DFT results

In-Ga-Zn oxide (amorphous, 1:4:1 metal atomic ratio), O atom (bonded to 1 In, 1 Ga and 1 Zn; 3.79 Å from the defect) at an O vacancy (charge +2; the missing O was bonded to 2 Ga and 1 Zn; nearest metals Ga at 1.9 Å, Zn at 2.1 Å, Ga at 2.6 Å, Ga at 3.4 Å and Ga at 3.4 Å) by r²SCAN (remark: such values missed their lab check; a learned potential made the glass; includes a lasting rearrangement of the glass; the sign means little, as η is near 1) → quadrupole coupling C_Q of ¹⁷O -5.27 MHz, field-gradient asymmetry η 0.93
amorphous In-Zn-O with In:Zn = 1:2, O atom (bonded to 2 In and 2 Zn; 3.49 Å from the defect) at interstitial H (charge -1; as H on metal; nearest metals Zn at 1.7 Å, Zn at 1.8 Å, In at 2.9 Å, Zn at 3.0 Å and Zn at 3.2 Å) by LAK on r²SCAN geometries (remark: such values missed their lab check; a learned potential made the glass; usually not the lowest form at this charge) → quadrupole coupling C_Q of ¹⁷O -1.22 MHz
amorphous In-Ga-Zn oxide (In:Ga:Zn = 3:2:1), O atom (bonded to 1 In and 2 Ga; to 2 In and 2 Ga without the defect; 2.85 Å from the defect) at an O vacancy (charge +2; the missing O was bonded to 1 In, 1 Ga and 2 Zn; nearest metals Ga at 2.3 Å, Zn at 2.3 Å, Zn at 2.5 Å, In at 2.6 Å and Zn at 3.1 Å) by HSE06 on r²SCAN geometries (remark: such values missed their lab check; a learned potential made the glass; the sign means little, as η is near 1) → quadrupole coupling C_Q of ¹⁷O 4.63 MHz
amorphous In-Ga-O with In:Ga = 2:1, O atom (bonded to 3 In at 2.09 to 2.16 Å), defect-free, quenched sample 3 by r²SCAN (remark: such values missed their lab check; a learned potential made the glass) → quadrupole coupling C_Q of ¹⁷O 4.65 MHz, field-gradient asymmetry η 0.54
In-Ga-Zn oxide (amorphous, 1:2:1 metal atomic ratio), O atom (bonded to 1 In and 2 Ga; 3.10 Å from the defect) at an O vacancy holding one H (charge -1; as H on metal; the missing O was bonded to 1 In, 1 Ga and 1 Zn; nearest metals In at 1.6 Å, Zn at 1.9 Å, Ga at 2.1 Å, Ga at 3.1 Å and Ga at 3.3 Å) by r²SCAN (remark: such values missed their lab check; a learned potential made the glass; it may ionize in a larger cell; metals trap two of the electrons, and in HSE06 such forms are almost never as stable as charge +1; includes a lasting rearrangement of the glass) → quadrupole coupling C_Q of ¹⁷O 4.61 MHz, field-gradient asymmetry η 0.80
amorphous In-Ga-Zn oxide (In:Ga:Zn = 3:1:1), O atom (bonded to 3 In and 1 Ga at 1.94 to 2.41 Å), defect-free, quenched sample 8 by r²SCAN (remark: such values missed their lab check; a learned potential made the glass; the sign means little, as η is near 1) → quadrupole coupling C_Q of ¹⁷O 1.79 MHz, field-gradient asymmetry η 0.94
amorphous In-Ga-O with In:Ga = 1:5, O atom (bonded to 3 Ga; to 1 In and 2 Ga without the defect; 2.46 Å from the defect) at an O vacancy with two H 4.0 and 5.8 Å away (charge +2; as one H on metal and a hydroxyl; the missing O was bonded to 3 Ga; the metals nearest to the vacant site are Ga at 2.1 Å, Ga at 2.2 Å, Ga at 2.6 Å, Ga at 2.8 Å and Ga at 3.0 Å) by HSE06 on r²SCAN geometries (remark: such values missed their lab check; a learned potential made the glass; includes a lasting rearrangement of the glass) → quadrupole coupling C_Q of ¹⁷O 5.47 MHz
amorphous In-Ga-O with In:Ga = 1:2, O atom (bonded to 3 Ga at 1.86 to 1.96 Å), defect-free, quenched sample 8 by r²SCAN (remark: such values missed their lab check; a learned potential made the glass) → quadrupole coupling C_Q of ¹⁷O 4.00 MHz, field-gradient asymmetry η 0.39
amorphous In-Zn-O with In:Zn = 2:1, O atom (bonded to 1 In and 3 Zn at 1.96 to 2.12 Å) (the higher in coupling of 2 such), defect-free, quenched sample 7 by r²SCAN (remark: such values missed their lab check; a learned potential made the glass; the sign means little, as η is near 1) → quadrupole coupling C_Q of ¹⁷O 2.43 MHz, field-gradient asymmetry η 0.99
amorphous Ga-Zn-O with Ga:Zn = 5:1, O atom (bonded to 3 Ga; 3.66 Å from the defect) at an O vacancy (charge +2; the missing O was bonded to 2 Ga and 1 Zn; nearest metals Ga at 1.6 Å, Ga at 2.4 Å, Zn at 2.8 Å, Ga at 3.4 Å and Ga at 3.6 Å) by LAK on r²SCAN geometries (remark: such values missed their lab check; a learned potential made the glass) → quadrupole coupling C_Q of ¹⁷O 4.45 MHz
amorphous In-Ga-O with In:Ga = 1:1, O atom (bonded to 2 In and 1 Ga at 1.84 to 2.18 Å), defect-free, quenched sample 5 by r²SCAN (remark: such values missed their lab check; a learned potential made the glass) → quadrupole coupling C_Q of ¹⁷O 6.48 MHz, field-gradient asymmetry η 0.17
In-Ga-Zn oxide (amorphous, 2:3:1 metal atomic ratio), O atom (bonded to 3 Ga at 1.84 to 1.98 Å), defect-free, quenched sample 5 by r²SCAN (remark: such values missed their lab check; a learned potential made the glass) → quadrupole coupling C_Q of ¹⁷O 5.90 MHz, field-gradient asymmetry η 0.48
amorphous Ga-Zn-O with Ga:Zn = 1:1, O atom (bonded to 2 Ga and 1 Zn; 2.59 Å from the defect) at an O vacancy (charge 0; the missing O was bonded to 2 Ga and 1 Zn; nearest metals Ga at 1.4 Å, Zn at 1.8 Å, Ga at 2.0 Å, Zn at 3.1 Å and Zn at 3.2 Å) by HSE06 on r²SCAN geometries (remark: such values missed their lab check; a learned potential made the glass) → quadrupole coupling C_Q of ¹⁷O 5.01 MHz
amorphous In2O3, O atom (bonded to 4 In; 3.62 Å from the defect) at interstitial H (charge -1; as a hydroxyl; nearest metals In at 2.6 Å, In at 2.7 Å, In at 2.8 Å, In at 2.8 Å and In at 2.9 Å) by LAK on r²SCAN geometries (remark: such values missed their lab check; a learned potential made the glass; metals trap two of the electrons, and in HSE06 such forms are almost never as stable as charge +1; includes a lasting rearrangement of the glass) → quadrupole coupling C_Q of ¹⁷O -1.59 MHz
amorphous Ga-Zn-O with Ga:Zn = 2:1, O atom (of a hydroxyl; neighbours Ga at 1.89 Å (which has 4 O), Zn at 2.09 Å (4 O), Zn at 2.45 Å (5 O); H at 0.990 Å; 0.99 Å from the defect) at interstitial H (charge -1; as a hydroxyl; nearest metals Ga at 2.2 Å, Ga at 2.2 Å, Zn at 2.4 Å, Ga at 2.9 Å and Ga at 3.1 Å) by LAK on r²SCAN geometries (remark: such values missed their lab check; a learned potential made the glass; metals trap two of the electrons; the sign means little, as η is near 1) → quadrupole coupling C_Q of ¹⁷O -4.33 MHz, field-gradient asymmetry η 0.89
In-Ga-Zn oxide (amorphous, 2:1:3 metal atomic ratio), O atom (neighbours Zn at 1.88 Å (which has 4 O), Zn at 1.91 Å (4 O), Zn at 1.93 Å (4 O); 2.98 Å from the defect) at an O vacancy (charge 0; the missing O was bonded to 2 In, 1 Ga and 1 Zn; nearest metals In at 2.3 Å, In at 2.4 Å, Zn at 2.5 Å, Ga at 3.0 Å and Zn at 3.2 Å) by HSE06 on r²SCAN geometries (remark: such values missed their lab check; a learned potential made the glass) → quadrupole coupling C_Q of ¹⁷O 5.84 MHz, field-gradient asymmetry η 0.24
amorphous In-Ga-Zn oxide (In:Ga:Zn = 10:1:1), O atom (neighbours In at 2.07 Å (which has 4 O), In at 2.14 Å (5 O), In at 2.17 Å (5 O); 2.42 Å from the defect) at an O vacancy (charge 0; the missing O was bonded to 4 In; nearest metals In at 1.8 Å, In at 2.0 Å, In at 2.4 Å, In at 2.7 Å and In at 3.9 Å) by r²SCAN (remark: such values missed their lab check; a learned potential made the glass) → quadrupole coupling C_Q of ¹⁷O 5.97 MHz, field-gradient asymmetry η 0.60
amorphous In-Zn oxide (In:Zn = 1:3), O atom (bonded to 4 In at 2.11 to 2.24 Å), defect-free, quenched sample 6 by HSE06 on r²SCAN geometries (remark: such values missed their lab check; a learned potential made the glass) → quadrupole coupling C_Q of ¹⁷O 2.36 MHz
In-Ga-Zn oxide (amorphous, 1:3:2 metal atomic ratio), O atom (bonded to 2 Ga and 1 Zn at 1.85 to 1.96 Å), defect-free, quenched sample 6 by r²SCAN (remark: such values missed their lab check; a learned potential made the glass; the sign means little, as η is near 1) → quadrupole coupling C_Q of ¹⁷O -4.38 MHz, field-gradient asymmetry η 0.99
In-Ga-Zn oxide (amorphous, 1:3:6 metal atomic ratio), O atom (bonded to 1 Ga and 3 Zn; 2.67 Å from the defect) at an O vacancy (charge 0; the missing O was bonded to 4 Zn; nearest metals Zn at 1.6 Å, Zn at 1.8 Å, Zn at 1.8 Å, Zn at 2.9 Å and Zn at 3.1 Å) by HSE06 on r²SCAN geometries (remark: such values missed their lab check; a learned potential made the glass) → quadrupole coupling C_Q of ¹⁷O -3.08 MHz
amorphous In-Zn-O with In:Zn = 5:1, O atom (bonded to 2 In and 2 Zn; 3.28 Å from the defect) at an O vacancy holding one H (charge +1; as H on metal; the missing O was bonded to 3 In; nearest metals In at 1.9 Å, In at 2.0 Å, In at 2.1 Å, Zn at 3.5 Å and In at 3.5 Å) by HSE06 on r²SCAN geometries (remark: such values missed their lab check; a learned potential made the glass) → quadrupole coupling C_Q of ¹⁷O 2.30 MHz
amorphous Ga-Zn-O with Ga:Zn = 1:5, O atom (bonded to 1 Ga and 2 Zn at 1.84 to 1.93 Å), defect-free, quenched sample 4 by r²SCAN (remark: such values missed their lab check; a learned potential made the glass; the sign means little, as η is near 1) → quadrupole coupling C_Q of ¹⁷O 2.44 MHz, field-gradient asymmetry η 0.96
InGaZnO₄ (amorphous, low density, 5.53 g/cm³), O atom (bonded to 2 Ga and 1 Zn; 2.62 Å from the defect) at interstitial H (charge -1; as H on metal; nearest metals Ga at 1.5 Å, Ga at 2.7 Å, Ga at 2.8 Å, Ga at 3.2 Å and Zn at 3.3 Å) by r²SCAN (remark: such values missed their lab check; a learned potential made the glass; usually not the lowest form at this charge; includes a lasting rearrangement of the glass) → quadrupole coupling C_Q of ¹⁷O -4.94 MHz, field-gradient asymmetry η 0.88
In-Ga-Zn oxide (amorphous, 2:1:2 metal atomic ratio), O atom (bonded to 2 In and 1 Ga; 3.50 Å from the defect) at interstitial H (charge +1; as a hydroxyl; nearest metals In at 2.5 Å, In at 2.5 Å, In at 2.7 Å, Zn at 3.0 Å and In at 3.3 Å) by LAK on r²SCAN geometries (remark: such values missed their lab check; a learned potential made the glass) → quadrupole coupling C_Q of ¹⁷O 5.66 MHz
In-Ga-Zn oxide (amorphous, 4:1:1 metal atomic ratio), O atom (bonded to 3 In; 3.13 Å from the defect) at interstitial H (charge -1; as H on metal; nearest metals Ga at 1.6 Å, In at 2.8 Å, In at 3.1 Å, In at 3.3 Å and Ga at 3.3 Å) by HSE06 on r²SCAN geometries (remark: such values missed their lab check; a learned potential made the glass; usually not the lowest form at this charge; the sign means little, as η is near 1) → quadrupole coupling C_Q of ¹⁷O 5.52 MHz
In-Ga-Zn oxide (amorphous, 5:1:3 metal atomic ratio), O atom (bonded to 4 In and 1 Zn at 2.14 to 2.57 Å), defect-free, quenched sample 6 by HSE06 on r²SCAN geometries (remark: such values missed their lab check; a learned potential made the glass) → quadrupole coupling C_Q of ¹⁷O -2.47 MHz
amorphous Ga2O3, O atom (bonded to 4 Ga; 2.98 Å from the defect) at interstitial H (charge -1; as H on metal; nearest metals Ga at 1.5 Å, Ga at 2.6 Å, Ga at 2.6 Å, Ga at 2.7 Å and Ga at 3.4 Å) by HSE06 on r²SCAN geometries (remark: such values missed their lab check; a learned potential made the glass; usually not the lowest form at this charge) → quadrupole coupling C_Q of ¹⁷O -2.44 MHz